Mg-Nb-Rh compound Mg4NbRh5 [P4/mmm] | r2SCAN | absorption of a small sphere in water (400 to 700 nm): 18 μm²/μm³ | absorption of a small sphere in water (700 to 1350 nm): 5.7 μm²/μm³